bilayer TaSe2Cl2 by r2SCAN+rVV10 -> layer-breathing force constant per unit area (Kz) 43.6 GPa/nm, shear stiffness 12.2 GPa/nm, interlayer gap between outermost atomic planes 2.23 Å
bilayer of NbCoTe4 by r2SCAN+rVV10 -> layer-breathing force constant per unit area (Kz) 55.5 GPa/nm, shear stiffness 20.0 GPa/nm, interlayer gap between outermost atomic planes 2.92 Å